orthorhombic WBa2O5 (Pnma), +1% uniaxial strain parallel to [001] by r2SCAN => static dielectric constant 105.1
cubic Na4Br3I (Pm-3m) by PBEsol => static dielectric constant 8.5
orthorhombic ZnCdMg2Se4 (Pmm2) by r²SCAN+D3(BJ)-ATM => static dielectric constant 8.0
Sc2S2Te (Immm), +3% biaxial strain in the (100) plane by r2SCAN => static dielectric constant 20.8
tetragonal GaLaLi2O4 (I-42m), at the lattice parameters of Li2LaAlO4 by r2SCAN => static dielectric constant 12.8
double perovskite NbLa2LiO6, (001) plane strained biaxially by +1% by r²SCAN+D3(BJ) => static dielectric constant 33.6
tetragonal Ga2SiTe (I-42d), -1% uniaxial strain parallel to [001] by PBEsol (remark: doubtful) => static dielectric constant 16.8
c-BP, -2% uniaxial strain parallel to [110] by BLYP => static dielectric constant 8.9; vs lab value: unstrained BP (cubic, F-43m): static permittivity 11 (298 K)
HfSi3C4 (P-4m2) by PBEsol (remark: doubtful) => static dielectric constant 14.1
orthorhombic Zn2CdMgSe4 (Amm2) by r²SCAN+D3(BJ) => static dielectric constant 8.8
monoclinic Al2GaInP3As (Cm) by r2SCAN => static dielectric constant 11.0
trigonal SnCaF6 (P312), at a pressure of 8 GPa by LDA => static dielectric constant 9.1
Cs4AuCuAs2 (C2/m), -1.5% uniaxial strain along [100] by r2SCAN => static dielectric constant 12.3
tetragonal Mg2SiS4 (I-42m) by r2SCAN => static dielectric constant 6.5
AlSiCN (P3m1), -2.4% biaxial strain in the (0001) plane by LDA => static dielectric constant 9.6
triclinic In2K2SiGe3O12 (P1) by PBEsol => static dielectric constant 8.3
tetragonal CaKRbH4 (I4mm) by PBEsol => static dielectric constant 12.9
trigonal K3HCl2 (P-3m1), at the lattice parameters of Rb3HCl2 by PBEsol => static dielectric constant 11.2
monoclinic AlInMgSe2S2 (C2) by r²SCAN+D4 => static dielectric constant 7.8
monoclinic Ga2Mg2CaN4 (Cm), at the lattice parameters of CaMg2Al2N4 by PBEsol => static dielectric constant 17.3
orthorhombic GaLiSSe (I212121) by PBEsol => static dielectric constant 8.3
trigonal PbLaCsF6 (P3) by r2SCAN => static dielectric constant 17.6
rhombohedral Al3GaBP5 (R3m), (0001) plane strained biaxially by +2% by PBEsol (remark: doubtful) => static dielectric constant 11.7
cubic BaSnO3 (Pm-3m) by PBEsol (remark: doubtful) => static dielectric constant 22.5; vs lab value: static permittivity 18 (cubic perovskite)
chalcopyrite ZnSiP2 (I-42d), at 2.5 GPa by PBEsol (remark: doubtful) => static dielectric constant 12.3; vs lab value: ZnSiP2 (I-42d) at ambient pressure: static permittivity 11.2
monoclinic CaSrNBr (P2/m) by PBEsol => static dielectric constant 17.0
triclinic Zn2Li3NaGe2Se8 (P1) by PBEsol => static dielectric constant 8.7
hexagonal NaBrF2 (P63/mmc), -1.5% uniaxial strain parallel to [0001] by PBEsol => static dielectric constant 6.3
tetragonal double perovskite WCdSr2O6, at a pressure of 6 GPa by PBEsol => static dielectric constant 26.7
monoclinic In2SrI4 (C2/m), at a pressure of 2 GPa by PBEsol => static dielectric constant 15.4
monoclinic Ag2KCsO4 (C2), (001)-plane biaxial strain: -3%, cell clamped out of plane by r²SCAN+D3(BJ) => static dielectric constant 6.4
monoclinic Nb3CuO8 (C2/c) by PBEsol (remark: doubtful) => static dielectric constant 43.8